Calculated properties

* GaAlN2 [P3m1, no. 156]: DFT-PBEsol m_e* 0.23 m_e
* Pt5AlSn [P4/mmm, no. 123]: DFT-PBEsol bulk elastic modulus 203 GPa
* Li2Ag2TiS4 [C222, no. 21]: hybrid DFT (HSE06) computed direct gap E_g,dir 3.043 eV, direction-averaged hole mass m_h (harmonic mean) 0.745 m_e
* WRuCu2 [I-4m2, no. 119]: revTPSS computed band-gap energy 0.0 eV
* Cu3S [Cmcm]: vdW-DF-cx (remark: doubtful: it includes the strain energy of another functional's geometry) enthalpy of formation 0.0 eV per atom
* GeSi3C6 [Cm, no. 8], P = 5 GPa: hybrid DFT (HSE06) atomic volume 9 Å³ per atom
* PbHg4Te3Se2 [C2/m, no. 12]: DFT-PBEsol density of electronic states g(E) within roughly 0.2 eV on either side of the Fermi level 0.416 states/eV per atom
* Na3MnH6 [R-3, no. 148]: AK13 maximum atom-resolved spin moment 2.108 Bohr magnetons
* HfTiAg [P4/nmm, no. 129]: HISS+SOC density of electronic states g(E) within roughly 0.2 eV on either side of the Fermi level 0.291 states/eV per atom
* Cd2Si2AsP3 [C2, no. 5], lattice parameters set to Cd2Ge2AsP3 values: hybrid DFT (HSE06) (remark: without LO-TO splitting) highest phonon wavenumber at q = 0 (without LO–TO splitting) 446 cm-1
* ScMo2Al4 [I4/mmm]: MS1 atomic volume 17 Å³ per atom
* At2Br [C2, no. 5]: r2SCAN+D3(BJ) lowest zone-center optical phonon frequency (negative if imaginary) 16.88 cm-1
* LiHSe (lithium hydrogen selenide) [Cc, no. 9], uniaxial [001] strain of +0.8%: DFT-PBEsol lowest zone-center optical phonon frequency (negative if imaginary) 73.48 cm-1
* FeRu3Ga12 [Amm2], +2.4% biaxial strain in the (001) plane: DFT-PBEsol lowest zone-center optical phonon frequency (negative if imaginary) 60.25 cm-1
* K4OBrI [I4mm]: TASK computed band-gap energy 3.9 eV
* SrPd2In [P63/mmc]: hybrid DFT (HSE06) atomic volume 24 Å³ per atom
* ZrZn5 [Cmmm, no. 65]: DFT (r2SCAN) (remark: without LO-TO splitting) highest phonon wavenumber at q = 0 (without LO–TO splitting) 231 cm-1
* Ta2NbRe [Fm-3m]: DFT (LDA) enthalpy of formation -0.2 eV per atom
* Fe4Al3 [I4/mmm, no. 139], uniaxial [001] strain of +3%: DFT-PBEsol net magnetic moment μ 1.0 Bohr magnetons per atom
* WMo2S2Se4 [Cm, no. 8], uniaxial [010] strain of +1.2%: optB88-vdW E_strain 1.514 meV/atom, axial stress under uniaxial loading (tensile positive) 1.964 GPa
* LiGeSb [P63mc, no. 186]: DFT (r2SCAN) D_calc 4.612 g/cm^3, average nearest-neighbor distance 2.751 angstrom, lattice parameter along the a axis 4.013 angstrom, c lattice constant 10.40 angstrom, average of the 7 shortest interatomic distances from the Li site 3.011 angstrom
* LiAg2Sc3O6 [C2/m, no. 12]: DFT (r2SCAN) (remark: without LO-TO splitting) highest phonon wavenumber at q = 0 (without LO–TO splitting) 656 cm-1
* Sr2Pd2Au2Si3Ge [C2, no. 5]: PET-OMat-S (machine-learned potential) atomic volume 20 Å³ per atom
* SrMgSe2 [R3m, no. 160], lattice parameters set to CaMgSe2 values: DFT-PBEsol computed direct gap E_g,dir 2.358 eV